C diffusion along the Σ7 (111) twist grain boundary in fcc Cu; RPBE (remark: the same calculation in r2SCAN missed its lab check); energy of substitutional C relative to the lowest-energy C configuration there 0.82 eV; E(C_i) − E(most stable C state there) 0.00 eV
4H-SiC [P63mc], Al on Si's site next to Al on Si's site, in its lowest form at each charge; HSE06 (remark: the pair may not be bound; not checked against measurements); change in defect formation energy at -1.5% volumetric strain under hydrostatic deformation, charge state -2, Fermi level at the VBM 170 meV; change in defect formation energy at +1.5% volumetric strain under hydrostatic deformation, charge state -2, Fermi level at the VBM -169 meV; strain-induced shift in formation energy under -2% in-plane biaxial strain on (001), q = -2, E_F = E_VBM 264 meV; strain-induced shift in formation energy under +2% in-plane biaxial strain on (001), q = -2, E_F = E_VBM -617 meV; change in defect formation energy at -1% strain under uniaxial stress along [100] for charge state -2, most favorable orientation, Fermi level at the VBM -54 meV; change in defect formation energy at +1% strain under uniaxial stress along [100] for charge state -2, most favorable orientation, Fermi level at the VBM -161 meV
CuAu-type In0.5Ga0.5As, silver at the gallium position, total magnetization (μB): 1 for q = -1, 0 for q = -2; HSE06 (remark: such values missed their lab check); luminescence band width at 0 K for capture of a hole by the defect with charge -2 0.08 eV
Ta5N6 [P63/mcm], Ca migration by the interstitial mechanism; r2SCAN; net atomic charge of Ca from Bader analysis, lowest-energy state 1.34 e; Ca magnetic moment in the lowest-energy configuration 0 Bohr magnetons; defect relaxation volume in the ground state 10.9 Å³; d_min(Ca-N) in the lowest-energy configuration 2.25 Å